compound; symmetry; functional; ΔHf [eV/atom]
triclinic RuIrSn₆; P1̄, #2; r²SCAN; -0.14